Simulation summary

TlMnTeO6 (space group P312) / r2SCAN / mean Bader basin volume (Tl) 20.2 Å³ / mean Bader basin volume (Mn) 6.7 Å³ / mean Bader basin volume (Te) 8.8 Å³ / mean Bader basin volume (O) 13.5 Å³
SrCaCuGeSi2 (space group Fmmm) / r2SCAN / mean Bader basin volume (Sr) 18.9 Å³ / mean Bader basin volume (Ca) 14.7 Å³ / mean Bader basin volume (Cu) 20.1 Å³ / mean Bader basin volume (Ge) 27.6 Å³ / mean Bader basin volume (Si) 24.9 Å³
Tl5AtCl4 (space group C2/m, monoclinic) / r2SCAN+rVV10 / mean Bader basin volume (Tl) 31.6 Å³ / mean Bader basin volume (At) 50.8 Å³ / mean Bader basin volume (Cl) 31.5 Å³
holmium aluminum garnet (Al5Ho3O12) / r2SCAN / mean Bader basin volume (Ho) 12.3 Å³ / mean Bader basin volume (Al) 3.4 Å³ / mean Bader basin volume (O) 13.3 Å³
Pt2Mg9Ca (space group I4_1/amd, tetragonal) / r2SCAN / mean Bader basin volume (Ca) 17.9 Å³ / mean Bader basin volume (Mg) 12.8 Å³ / mean Bader basin volume (Pt) 59.2 Å³
Ba2RhSbO6 (space group Fm-3m) / r2SCAN / mean Bader basin volume (Ba) 20.9 Å³ / mean Bader basin volume (Rh) 11.8 Å³ / mean Bader basin volume (Sb) 8.6 Å³ / mean Bader basin volume (O) 12.0 Å³
La3Ba5Se8 (space group R-3m, rhombohedral) / r2SCAN+rVV10 / mean Bader basin volume (Ba) 28.1 Å³ / mean Bader basin volume (La) 24.1 Å³ / mean Bader basin volume (Se) 38.3 Å³
BiPd2Mg (space group Fm-3m, cubic) / r2SCAN / mean Bader basin volume (Mg) 6.0 Å³ / mean Bader basin volume (Pd) 22.2 Å³ / mean Bader basin volume (Bi) 22.9 Å³
Y2Pd2Cu3 (space group C2/m) / r2SCAN / mean Bader basin volume (Y) 15.2 Å³ / mean Bader basin volume (Pd) 21.9 Å³ / mean Bader basin volume (Cu) 16.1 Å³
AuNi2MnN (space group P4/mmm, tetragonal) / r2SCAN / mean Bader basin volume (Mn) 9.3 Å³ / mean Bader basin volume (Ni) 10.1 Å³ / mean Bader basin volume (Au) 19.9 Å³ / mean Bader basin volume (N) 8.5 Å³
ReTmSr2O6 (space group Fm-3m, cubic) / r2SCAN / mean Bader basin volume (Sr) 17.3 Å³ / mean Bader basin volume (Tm) 11.3 Å³ / mean Bader basin volume (Re) 9.9 Å³ / mean Bader basin volume (O) 13.7 Å³
Pd2NdGe2 (space group I4/mmm, tetragonal) / r2SCAN / mean Bader basin volume (Nd) 19.9 Å³ / mean Bader basin volume (Pd) 19.2 Å³ / mean Bader basin volume (Ge) 18.1 Å³
Y5Si2Bi2 (space group Cmce, orthorhombic) / r2SCAN+rVV10 / mean Bader basin volume (Y) 17.4 Å³ / mean Bader basin volume (Si) 32.5 Å³ / mean Bader basin volume (Bi) 43.9 Å³
KLiBeF4 (space group P63) / r2SCAN / mean Bader basin volume (K) 19.7 Å³ / mean Bader basin volume (Li) 2.9 Å³ / mean Bader basin volume (Be) 1.3 Å³ / mean Bader basin volume (F) 16.4 Å³
ZnNi12Si3 (space group P4/mmm, tetragonal) / r2SCAN / mean Bader basin volume (Ni) 10.5 Å³ / mean Bader basin volume (Zn) 10.3 Å³ / mean Bader basin volume (Si) 10.7 Å³
ZrFeRbSe3 (space group P2_1/m, monoclinic) / r2SCAN+rVV10 / mean Bader basin volume (Rb) 27.3 Å³ / mean Bader basin volume (Fe) 13.5 Å³ / mean Bader basin volume (Zr) 13.7 Å³ / mean Bader basin volume (Se) 32.9 Å³